## YGaI4 (#12), atomically thin sheet, number of layers: 3
LDA results
computed band gap: 1.15 eV

## ordered HfTaTe1.5S0.5Se2 (#8)
LDA results
remark: doubtful: it includes the strain energy of another functional's geometry
formation energy referenced to the P2/m phases of HfTaS2Se2 and HfTaTe2Se2: 4.952 meV/atom

## LaRhNiSnSb (P4/nmm), (100) surface, 4.4 Å film
HSE12s+SOC results
WF: 3.97 eV

## Mg5Pd4In4 (#2), neutral Pd_In, 26-atom supercell, referenced to the pure elements
HSE06 results
remark: doubtful: it includes the strain energy of another functional's geometry
E_f: -0.41 eV

## Cu2ZnAlSe4 (#121), Pb_Al, substitution level 1/4
r2SCAN results
substitutional energy: 1.80 eV

## TaNb2Si2 (#127)
PET-OMat-S (machine-learned potential) results
formation enthalpy: -0.65 eV per atom

## double perovskite MgLa2ZrO6 (0 1 0), 8.6 Å thick film
PBEsol results
surface energy γ: 1.18 J/m^2

## Ac2SiBr2 (#164), atomically thin sheet, number of layers: 3
HISS results
ionization energy: 5.06 eV

## Sc4Si3 (I-43d), neutral Si vacancy, 28-atom cell
PBEsol results
density of states N(E) averaged over approximately EF ± 0.4 eV: 0.720 states/eV per atom

## Rh2Al3 (0001) (#164), 10.2 Å thick film
r2SCAN results
surface energy γ: 1.63 J/m^2

## ordered Mg0.125Zn0.875S0.625Se0.375 (#8), neutral V_Zn (site 1 of 7), 32-atom simulation cell
r2SCAN results
remark: doubtful: the moment doesn't fit the electron count, so bands are partly filled on this k-mesh
M_tot per cell: 1.111 Bohr magnetons
largest atomic spin magnetic moment: 0.229 Bohr magnetons

## LaPt3Sb (1 0 0) (#107), 6.2 Å thick film
PBEsol results
computed band gap: 0.00 eV

## BeZn3Se2S2 (#35)
PET-MAD-S 1.6 (machine-learned potential) results
bulk modulus B0: 71 GPa

## NpI3 (#63), atomically thin sheet, number of layers: 2
r2SCAN+D3(BJ) results
ionization energy: 5.50 eV

## CaCr2HfO6 (#146), neutral V_Ca, 40-atom simulation cell
HISS results
computed largest gap near EF: 3.507 eV
computed HOMO-LUMO gap: 0.202 eV
M_tot per cell: 2 Bohr magnetons
largest atomic spin magnetic moment: 2.624 Bohr magnetons

## Mn5Al (Cmmm), (100) surface, 7.8 Å film
PBEsol results
remark: doubtful
mean nearest-neighbour distance: 2.329 Å
extent of the slab's atomic coordinates along the surface normal: 6.497 Å
smallest interatomic separation: 2.257 Å

## MnGe (10-10) (#191), 7.2 Å thick film
r2SCAN results
net spin moment: 1.45 μB per atom

## LaB2C (#166), Y_La (3-fold site), substitution level 1/6
HISS results
density of states N(E) averaged over approximately EF ± 0.4 eV: 0.198 states/eV per atom

## Zn5HgSe6 (#1)
rev-vdW-DF2 results
volume per atom: 21.8 Å3/atom

## MgY3O (#166), Cd_Mg, substitution level 1/7
r2SCAN results
cell parameter a: 6.827 Å
lattice parameter c: 8.359 Å
average bond length at the dopant site (12 nearest neighbors): 3.400 Å
relative change in volume per atom: -0.505 %

## BaYCuSe3 (0 1 0) (#11), 8.2 Å thick film
vdW-DF-C09 results
ionization energy: 4.52 eV

## Ag5In2Sn2 (#2)
PET-OMAD-S (machine-learned potential) results
volume per atom: 20.1 Å3/atom

## SbSe2 (#164)
r2SCAN+rVV10 results
density of states N(E) averaged over approximately EF ± 0.2 eV: 0.538 states/eV per atom
⟨vF⟩: 4.744 10⁵ m/s

## MgMo2Ni2Rh (#107)
PBEsol results
remark: doubtful
formation energy referenced to the P4/mmm phases of MgMo2Rh3 and MgMo2Ni3: 5.043 meV/atom